formula; case; theory; remark; lower limit of the base-10 logarithm of the rate of uptake on oxidised Cu relative to that on SiOCH at 150 °C; upper estimate of the log10 relative uptake rate, surface-oxidized Cu versus SiOCH, at 150 °C
Cu₂O(100) (native Cu oxide model, 5.6 bridging OH/nm²) vs. methylated a-SiO₂ (SiOCH model, 2.8 Si-CH₃/nm² and 1.4 OH/nm²); "initial uptake of bis(ethylcyclopentadienyl)ruthenium after the inhibitor acetic acid (100 Pa; a layer with a one-molecule gap in each cell wherever it stays, which leaves SiOCH with none), precursor partial pressure 10 Pa"; transition-state theory on optB88-vdW//r²SCAN+rVV10 (no better than guessing on published processes); "r2SCAN+rVV10 missed its lab check on sticking probabilities; first steps on ideal surfaces, not a film's selectivity; one patch of a glass that a learned potential made; the limits are for a further step that takes 1 s or no time; the slab may have a lower form; this approach missed its lab check on selectivity; uptake on SiOCH may be too high; uptake on oxidised Cu may be too low"; -4.3; -0.6